Calculated properties

r2SCAN+rVV10 gives Tl2Pb2S3 in R-3m, #166 a net magnetic moment μ of 0.00 μB per atom.